DFT results

compound; symmetry; system; functional; volume per atom [Å³ per atom]
monoclinic K2CaCl4; C2/m, monoclinic; -; HSE06; 29.9
tetragonal ordered Cs0.5Rb0.5LiSe; P4mm, tetragonal; -; LDA; 25.8
trigonal GeSb4Se7; P-3m1, trigonal; -; optPBE-vdW; 27.7
Mg2Zr2Ga; I4/mmm; -; r2SCAN+rVV10+SOC; 20.8
LiHfPtAl; F-43m; -; MACE-MPA-0 (machine-learned potential); 15.6
hexagonal AlCuZn2; P63/mmc, hexagonal; -; PBEsol; 14.3
monoclinic ordered ZnSiP0.5As1.5; C2, monoclinic; +1% (001) biaxial strain; LDA; 20.3
tetragonal Ta3Mn; P4/mmm, tetragonal; -; PBEsol; 15.8